{"compound": "Li2VF5", "space_group": "C2/c", "method": "r2SCAN+U", "bulk modulus K [GPa]": 60}
{"compound": "NbKS2", "space_group": "P6_3/mmc", "method": "DFT-r2SCAN", "bulk modulus K [GPa]": 78}
{"compound": "ordered Mg0.5Cd0.5Se", "space_group": "Pmn2_1", "method": "r2SCAN+rVV10", "bulk modulus K [GPa]": 52}
{"compound": "ordered MgSe0.8S0.2", "space_group": "R-3m", "method": "r2SCAN+rVV10", "bulk modulus K [GPa]": 70}
{"compound": "CaAl9ZrO18B", "space_group": "P6_3/m", "method": "DFT-r2SCAN", "bulk modulus K [GPa]": 219}
{"compound": "MgNaAs", "space_group": "F-43m", "method": "DFT-r2SCAN", "bulk modulus K [GPa]": 44}
{"compound": "Sr3V2O7", "space_group": "I4/mmm", "method": "r2SCAN+U", "bulk modulus K [GPa]": 152}
{"compound": "IrY3Ge3", "space_group": "C2/m", "method": "DFT-r2SCAN", "bulk modulus K [GPa]": 100}
{"compound": "YSb3S6", "space_group": "P21/m", "method": "r2SCAN+rVV10", "bulk modulus K [GPa]": 35}
{"compound": "LiCo5S8", "space_group": "F-43m", "method": "DFT-r2SCAN", "bulk modulus K [GPa]": 98}
{"compound": "VAcO4", "space_group": "I4_1/amd", "method": "r2SCAN+U", "bulk modulus K [GPa]": 106}
{"compound": "Li3BO3 (lithium orthoborate)", "space_group": "P2_1/c", "method": "r2SCAN+rVV10", "bulk modulus K [GPa]": 83}
{"compound": "SrAg8Ga4", "space_group": "I4/mmm", "method": "DFT-r2SCAN", "bulk modulus K [GPa]": 78}
{"compound": "MgHgS2", "space_group": "Pmn21", "method": "r2SCAN+rVV10", "bulk modulus K [GPa]": 60}
{"compound": "Sc3S", "space_group": "Cmcm", "method": "DFT-r2SCAN", "bulk modulus K [GPa]": 75}
{"compound": "Heusler FeCo2Si", "method": "DFT-r2SCAN", "bulk modulus K [GPa]": 227}